At the PBE0-D3(BJ)//ωB97X-D3(BJ) level, gaseous MoCl3(NCMe)2⁻ (quintet, in loosely held pieces, anion of: bis(acetonitrile)trichloromolybdenum) (remark: the singlet is spin-contaminated, so the true gap may differ much; a ground state's spin is unsure) shows a relative electronic energy of the singlet (quintet = 0) of 0.31 eV.